Simulation summary

## CsMgF3 (space group Pm-3m)
HSE06 results
calculated direct band gap: 9.09 eV

## Ga2SiO5 (space group Pnnm)
HSE06 results
calculated direct band gap: 5.16 eV